Computed values

Calculations on Li2PtH3 (space group Immm) with r²SCAN yield a mass per unit volume of 6.34 g/cm³, a cohesive energy (E$_{coh}$) of 3.12 eV/atom and a DOS(E$_F$) of 0.081 per eV per atom.